Simulation summary

1. amorphous gallium zinc oxide with an atomic Ga:Zn ratio of 1:2, defect-free, quenched sample 7: LAK ΔSCF on r²SCAN geometries (remark: such values missed their lab check; a learned potential made the glass) change in the average O 1s − Ga 2p binding energy difference relative to crystalline β-Ga$_2$O$_3$ -0.21 eV, Δ[E$_B$(O 1s) − E$_B$(Zn 2p)] (mean binding energies, relative to crystalline ZnO) -0.32 eV